{"compound": "orthorhombic RhGe (rhodium monogermanide)", "space_group": "Pnma", "method": "r2SCAN", "longest distance from Rh to its first shell of neighbours [Å]": 2.557}
{"compound": "monoclinic CrRu2Rh6", "space_group": "C2/m", "system": "+1.2% biaxial strain in the (001) plane", "method": "r2SCAN", "longest distance from Rh to its first shell of neighbours [Å]": 2.898, "strain normal to the (001) plane [%]": -0.735}
{"compound": "Rh4CuAl3", "space_group": "Pmmm", "system": "at 4.5 GPa", "method": "r2SCAN", "longest distance from Rh to its first shell of neighbours [Å]": 2.974, "change in volume [%]": -2.003}
{"compound": "monoclinic Rh2Co", "space_group": "C2/m", "system": "-0.75% uniaxial strain along [010]", "method": "PBEsol", "longest distance from Rh to its first shell of neighbours [Å]": 2.692, "mean transverse strain [%]": 0.211}
{"compound": "orthorhombic Rh5Al3", "space_group": "Cmmm", "method": "r2SCAN", "longest distance from Rh to its first shell of neighbours [Å]": 3.187}
{"compound": "RhMnNi2Se8", "space_group": "C2/m", "system": "at 2 GPa", "method": "r²SCAN+rVV10", "remark": "not the ground state", "longest distance from Rh to its first shell of neighbours [Å]": 2.463, "change in volume [%]": -3.618}
{"compound": "orthorhombic Sc2CoRh3Sn2", "space_group": "Fmmm", "system": "+1.5% uniaxial strain along [100]", "method": "r2SCAN", "longest distance from Rh to its first shell of neighbours [Å]": 3.018, "mean transverse strain [%]": -0.541}
{"compound": "orthorhombic RhSn", "space_group": "Pnma", "system": "-2.4% biaxial strain in the (100) plane", "method": "r2SCAN", "longest distance from Rh to its first shell of neighbours [Å]": 3.035, "strain normal to the (100) plane [%]": 2.514}
{"compound": "orthorhombic Co2RhNi2Al5", "space_group": "Amm2", "system": "+1% biaxial strain in the (010) plane", "method": "r2SCAN", "longest distance from Rh to its first shell of neighbours [Å]": 2.910, "strain normal to the (010) plane [%]": -0.601}
{"compound": "orthorhombic ordered Hf0.5Ti0.5Rh3In2", "space_group": "Amm2", "system": "+1% biaxial strain in the (001) plane", "method": "r2SCAN", "longest distance from Rh to its first shell of neighbours [Å]": 3.473, "strain normal to the (001) plane [%]": -1.090}
{"compound": "monoclinic Cs3RhF6", "space_group": "C2/m", "system": "-1% uniaxial strain along [010]", "method": "r2SCAN", "longest distance from Rh to its first shell of neighbours [Å]": 1.997, "mean transverse strain [%]": 0.370}
{"compound": "orthorhombic Rh3Pt4", "space_group": "Immm", "system": "at 8 GPa", "method": "r2SCAN", "longest distance from Rh to its first shell of neighbours [Å]": 2.770, "change in volume [%]": -2.662}
{"compound": "monoclinic Rh3Ni7", "space_group": "C2/m", "system": "-2% biaxial strain in the (100) plane", "method": "PBEsol", "longest distance from Rh to its first shell of neighbours [Å]": 2.610, "strain normal to the (100) plane [%]": 1.666}